{"formula": "Sr2Zn3Ga4Al", "sg": "P-4m2", "xc": "DFT (r2SCAN)", "formation enthalpy [eV atom⁻¹]": -0.42}
{"formula": "Ni2Pd3O8", "sg": "C2/m", "xc": "r²SCAN+U", "formation enthalpy [eV atom⁻¹]": -0.75}
{"formula": "Tl3Ca2HgF9", "sg": "P-3m1", "xc": "DFT (r2SCAN)", "formation enthalpy [eV atom⁻¹]": -2.74}
{"formula": "Tl4NpTe4", "sg": "C2/m", "xc": "r²SCAN+rVV10", "formation enthalpy [eV atom⁻¹]": -0.61}
{"formula": "La2AgAu4Zn3", "sg": "P-4m2", "xc": "DFT (r2SCAN)", "formation enthalpy [eV atom⁻¹]": -0.56}
{"formula": "Ag2AuGaF6", "sg": "C2/m", "xc": "DFT (r2SCAN)", "formation enthalpy [eV atom⁻¹]": -1.79}
{"formula": "Tl2BaTiS4", "sg": "Pmn21", "xc": "r²SCAN+rVV10", "formation enthalpy [eV atom⁻¹]": -1.31}
{"formula": "C8H11NO3S2", "sg": "P-1", "xc": "r²SCAN+rVV10", "formation enthalpy [eV atom⁻¹]": -0.21}
{"formula": "MoAlGe", "sg": "P3212", "xc": "DFT (r2SCAN)", "formation enthalpy [eV atom⁻¹]": -0.27}
{"formula": "RbLiY2Se4", "sg": "Cmcm", "xc": "r²SCAN+rVV10", "formation enthalpy [eV atom⁻¹]": -1.99}
{"formula": "FeGaSbO6", "sg": "C2/c", "xc": "r²SCAN+U", "formation enthalpy [eV atom⁻¹]": -1.56}
{"formula": "Rb2UI6", "sg": "P21/c", "xc": "r²SCAN+U", "formation enthalpy [eV atom⁻¹]": -1.43}
{"formula": "SrTa3Se6", "sg": "P63/mcm", "xc": "r²SCAN+rVV10", "formation enthalpy [eV atom⁻¹]": -1.23}
{"formula": "CaAg5In2", "sg": "Immm", "xc": "DFT (r2SCAN)", "formation enthalpy [eV atom⁻¹]": -0.13}
{"formula": "Ba4Cu3Ga", "sg": "Pmm2", "xc": "DFT (r2SCAN)", "formation enthalpy [eV atom⁻¹]": -0.09}
{"formula": "KPBr4", "sg": "P21/c", "xc": "r²SCAN+rVV10", "formation enthalpy [eV atom⁻¹]": -0.85}